Computed values

Formula; Space group; Case; Theory; Result
K(HF)(H₂PO₄); P2₁/c; electron transport; r2SCAN+SOC; "Seebeck coefficient at 900 K (doping 1e+18 per cm³) -555 μV/K; Seebeck coefficient at 900 K (doping 1e+19 per cm³) -358 μV/K; Seebeck coefficient at 900 K (doping 1e+20 per cm³) -173 μV/K"
Sr₂Bi₂O₂S₃; C2/m; -; r2SCAN meta-GGA; "highest phonon frequency 597 cm-1; highest longitudinal phonon frequency at gamma 597 cm-1; mean phonon frequency 192 cm-1; Debye temperature of the mean phonon frequency 369 K; widest phonon gap 161 cm-1; zero point energy 35.8 meV/atom"